Calculated properties

Within r2SCAN+rVV10, Ce1 Rb3 Te6 Y2 [C2/m] is found to have a distance to the next valence band of its spin of 0.72 eV and a distance to the valence top of the other spin of 0.68 eV.